DFT results

monoclinic Ba₆PN₂F₃ in C2/m / HSE06 / optical permittivity ε_opt: 4.86 / real part of the refractive index: 2.20 / birefringence Δn: 0.242 / reflectivity below the band gap: 0.141 / electronic polarizability αe: 39.5 Å³ per formula unit
alpha-MnTe in P6₃/mmc / HSE06 / optical permittivity ε_opt: 10.9 / real part of the refractive index: 3.30 / birefringence Δn: 0.025 / reflectivity below the band gap: 0.286 / electronic polarizability αe: 8.80 Å³ per formula unit [measured: electronic permittivity 11.5 (hexagonal, single crystal, 300 K, unpolarised light, Kramers-Kronig of IR reflectance), refractive index 3.26 (at 589 nm)]
hexagonal LaB₃F₁₂ in P6₃/m / r2SCAN / optical permittivity ε_opt: 1.92 / ionic contribution to the dielectric constant: 2.85 / real part of the refractive index: 1.39 / birefringence Δn: 0.022 / reflectivity below the band gap: 0.026 / electronic polarizability αe: 11.9 Å³ per formula unit
orthorhombic ZnGd₂BaO₅ in Pnma / r2SCAN and HSE06 / optical permittivity ε_opt: 4.10 / ionic contribution to the dielectric constant: 17.2 / real part of the refractive index: 2.03 / birefringence Δn: 0.022 / reflectivity below the band gap: 0.115 / electronic polarizability αe: 15.6 Å³ per formula unit